DFT results

Task: estimate the PET-MAD-S 1.6 (machine-learned potential) result for monoclinic RbReN2F2 (C2/c, monoclinic).
Answer: Hill shear modulus 17.25 GPa, E_Hill 44.72 GPa and highest phonon frequency at q = 0 for the cell used in the calculation 1066 1/cm

Experiment gives SiO2 (phase not stated) a mean surface energy of 0.307 J/m² (silica).
Q: What does TPSS give for the (001) surface of alpha-cristobalite SiO2 (P41212) (8.9 Å film) (remark: doubtful: it includes the strain energy of another functional's geometry)?
A: The specific surface energy is 2.06 J/m^2.

Q: What does DFT (LDA) give for a neutral F interstitial defect in trigonal PbGe7 (P3m1, trigonal) (32-atom cell, Ge-rich) (remark: doubtful: it includes the strain energy of another functional's geometry)?
A: The ΔE_f is -2.59 eV.

Task: estimate the r²SCAN+D3(BJ)-ATM result for a sheet of 3R-WS2 (R3m) (1 layer).
Answer: electron affinity χ 3.97 eV

Task: estimate the SevenNet-l3i5 (machine-learned potential) result for a neutral Pt vacancy in NiAs-type PtSn (P63/mmc) (32-atom cell, Sn-rich).
Answer: ΔE_f 0.14 eV

Q: What does DFT-PBEsol give for tetragonal Mn2Al5 (P4/mbm, tetragonal)?
A: The density of states N(E) averaged over approximately E_F ± 0.4 eV is 0.513 states/eV per atom, the spin polarization near E_F is -24.00 % and the largest on-site spin moment is 1.996 μB.

Q: What does DFT (LDA) give for tetragonal Y2BiO2 (I4/mmm, tetragonal)?
A: The enthalpy of formation is -3.00 eV/atom.

Task: estimate the DFT-PBEsol result for monoclinic HfTiWVO8 (Pm, monoclinic).
Answer: enthalpy of formation -2.63 eV/atom

Task: estimate the DFT-PBEsol result for a neutral vacant Ga site in orthorhombic LaGa2 (Cmmm, orthorhombic) (under -2.4% of biaxial strain in the (11-20) plane, 24-atom cell, Ga-rich).
Answer: ΔE_f 2.00 eV

Task: estimate the DFT-r2SCAN result for cubic LaLuB12 (Fm-3m, cubic).
Answer: enthalpy of formation -0.48 eV/atom

Task: estimate the PBE+D3(BJ) result for a 2D sheet of monoclinic W2MoS6 (Cm, monoclinic) (1 layer).
Answer: cleavage energy E_cl 0.54 J/m^2

Q: What does DFT (LDA) give for a fluorite CdF2(110) slab (Fm-3m, cubic) (21.0 Å film) (remark: doubtful: it includes the strain energy of another functional's geometry)?
A: The specific surface energy is 0.81 J/m^2.

Task: estimate the PET-OMAD-S (machine-learned potential) result for tetragonal Te5Se3 (I4/mmm, tetragonal).
Answer: mean atomic volume 27.4 A^3/atom

Task: estimate the PBEsol+D3(BJ) result for a substitutional Te impurity at the Br site (5-fold site) in tetragonal CsAuBr3 perovskite (1 in 18).
Answer: cell spin magnetic moment 1.001 μB and largest on-site spin moment 0.386 μB

Task: estimate the DFT-PBEsol result for a (111)-oriented surface of cubic diamond (C) (18.6 Å film, hydrogen-capped).
Answer: ionization potential 3.30 eV

Q: What does MACE-MPA-0 (machine-learned potential) give for a substitutional Se impurity at the Te site in cubic ordered Cd0.75Hg0.25Te (P-43m, cubic) (1 in 16)?
A: The ΔE_sub is -0.17 eV.